DFT results

cubic ZrPtPdIn (F4̄3m), Sn_In, 1 in 8 | DFT-PBEsol | density of states within about 0.4 eV of the Fermi level 0.557 states/eV per atom